Simulation summary

Calculations on 2H-ZnS (-0.5% biaxial strain in the (0001) plane) with PW91 yield a computed smallest direct gap of 2.038 eV. Measurements on unstrained ZnS (2H, P63mc) find a band gap of 3.91 eV (2 K, gap at Gamma). Calculations on bromargyrite (AgBr) (at 1.5 GPa) with HSE06@PBE yield a computed smallest direct gap of 3.719 eV. Measurements on AgBr (phase not stated) at ambient pressure find a smallest direct gap of 4.44 eV (4.2 K, exciton peak plus binding energy, optical absorption).